Computed values

crystal, space group, case, functional, remark, result
N8Nb5Ta3, "Pm, No. 6", at 8 GPa, PBE, -, density of states within about 0.4 eV of the Fermi energy 0.192 states/eV per atom
Be3MnAu3Hg, R3, -, PBEsol, -, density of states within about 0.4 eV of the Fermi energy 0.328 states/eV per atom; maximum site-projected spin moment 3.700 μB
Mo2NbO8Ta, "Cmm2, No. 35", -, LDA, -, density of states within about 0.4 eV of the Fermi energy 0.406 states/eV per atom
Co7NiTa4, "C2/m, No. 12", -, r2SCAN, -, density of states within about 0.4 eV of the Fermi energy 1.126 states/eV per atom; spin polarization P close to the Fermi level -5.20 %; maximum site-projected spin moment 1.414 μB
Hf2NbTi5Si8, Pmm2, -, r²SCAN+SOC, -, density of states within about 0.4 eV of the Fermi energy 0.521 states/eV per atom
Al6Cu2NiRu3, "Cmmm, No. 65", "-3.6% uniaxial strain along [010], other dimensions held", r2SCAN, -, density of states within about 0.4 eV of the Fermi energy 0.272 states/eV per atom; elastic strain energy 19.82 meV per atom; tension-positive uniaxial stress -14.02 GPa
HfSi4Ta3, "Pmmn, No. 59", -, optB88-vdW, -, density of states within about 0.4 eV of the Fermi energy 0.425 states/eV per atom
SnSi11, C222, -0.8% biaxial strain in the (001) plane, r2SCAN, -, density of states within about 0.4 eV of the Fermi energy 0.339 states/eV per atom; direction-averaged in-plane stress σ_ip (positive for tension) -1.871 GPa
CrN3TiV, "P-3m1, No. 164", on the lattice of CrTiNbN3, LAK, -, density of states within about 0.4 eV of the Fermi energy 0.560 states/eV per atom; spin polarization P close to the Fermi level 46.85 %; maximum site-projected spin moment 2.743 μB
C3Hf2Ta, "C2/m, No. 12", C2/m order with 44% unlike pairs, r2SCAN, -, density of states within about 0.4 eV of the Fermi energy 0.205 states/eV per atom; relative energy vs. the C2/m ordering with 50% heteroatomic pairs -7.245 meV per atom
Ag2H8SnZn, "P3m1, No. 156", -, r2SCAN, -, density of states within about 0.4 eV of the Fermi energy 0.093 states/eV per atom
BiSe4V, "Cmcm, No. 63", on the lattice of BiPSe4, PBEsol, -, density of states within about 0.4 eV of the Fermi energy 0.229 states/eV per atom
As6B3Ga2Y, "P3m1, No. 156", on the lattice of Ga2InB3As6, PBE+D2, -, density of states within about 0.4 eV of the Fermi energy 0.503 states/eV per atom
iron monoselenide, "P63/mmc, No. 194", spins ferromagnetic, PBEsol, -, density of states within about 0.4 eV of the Fermi energy 1.050 states/eV per atom; spin polarization P close to the Fermi level -31.51 %; maximum site-projected spin moment 1.782 μB
Li2Se2V, "P-4m2, No. 115", P-4m2 order with 67% unlike pairs, PBE, -, density of states within about 0.4 eV of the Fermi energy 0.415 states/eV per atom; spin polarization P close to the Fermi level 89.45 %; maximum site-projected spin moment 2.382 μB
Hf2NbO8Zr, "Amm2, No. 38", +4.5% shear strain between [001] and [010], LDA (VWN), doubtful, density of states within about 0.4 eV of the Fermi energy 0.299 states/eV per atom
hexagonal Laves phase Os2Zr, -, +1.2% biaxial strain in the (0001) plane, r2SCAN, -, density of states within about 0.4 eV of the Fermi energy 0.885 states/eV per atom; elastic strain energy 6.730 meV per atom; direction-averaged in-plane stress σ_ip (positive for tension) 5.100 GPa
CrSe2V, "C2/m, No. 12", -1% biaxial strain in the (001) plane, PBEsol, -, density of states within about 0.4 eV of the Fermi energy 0.656 states/eV per atom; maximum site-projected spin moment 3.667 μB
Sb8Se3Te, "P3m1, No. 156", -1.2% biaxial strain in the (0001) plane, SCAN, doubtful, density of states within about 0.4 eV of the Fermi energy 0.413 states/eV per atom
Ca2In, "Pnma, No. 62", +2% biaxial strain in the (001) plane, PBEsol, -, density of states within about 0.4 eV of the Fermi energy 0.791 states/eV per atom; elastic strain energy 4.110 meV per atom; direction-averaged in-plane stress σ_ip (positive for tension) 1.133 GPa
Ti2W2AlC3, P3m1, -1% uniaxial strain along [0001], revPBE, -, density of states within about 0.4 eV of the Fermi energy 0.288 states/eV per atom
C7Ta5W2, "R-3m, No. 166", at 2.5 GPa, PBE, -, density of states within about 0.4 eV of the Fermi energy 0.364 states/eV per atom
GeSi3W2, "I41md, No. 109", -, r²SCAN+rVV10, doubtful, density of states within about 0.4 eV of the Fermi energy 0.121 states/eV per atom
elemental antimony, "P4/mmm, No. 123", -, PBEsol, -, density of states within about 0.4 eV of the Fermi energy 0.514 states/eV per atom
Fe2IrPd, P4/mmm, +1.6% biaxial strain in the (001) plane, PBE, "doubtful: the average over energy may be far from the value at the Fermi level itself, and can even change the other way", density of states within about 0.4 eV of the Fermi energy 0.809 states/eV per atom
Co4Fe3Pd4Pt, "Pmm2, No. 25", -1.5% biaxial strain in the (010) plane, r2SCAN, -, density of states within about 0.4 eV of the Fermi energy 0.586 states/eV per atom; spin polarization P close to the Fermi level -51.44 %; maximum site-projected spin moment 3.263 μB
V2CoNiSi8, R3m, -, PBE, -, density of states within about 0.4 eV of the Fermi energy 0.453 states/eV per atom
MnTe2Zn, "Pmmm, No. 47", -, LDA, -, density of states within about 0.4 eV of the Fermi energy 0.433 states/eV per atom; maximum site-projected spin moment 3.694 μB
HfTi7Si7Ge, Pm, at 4.5 GPa, WC, -, density of states within about 0.4 eV of the Fermi energy 0.387 states/eV per atom
C4Ge3Si5, "Pm, No. 6", at 15 GPa, GFN1-xTB (tight binding), doubtful: it relaxed to a cell whose proportions differ from the given one's by over 8%, density of states within about 0.4 eV of the Fermi energy 0.215 states/eV per atom
CHfMoN, "P-6, No. 174", -, r2SCAN, -, density of states within about 0.4 eV of the Fermi energy 0.290 states/eV per atom
Nb3O8Ta, "C2/m, No. 12", -, PBEsol, -, density of states within about 0.4 eV of the Fermi energy 0.451 states/eV per atom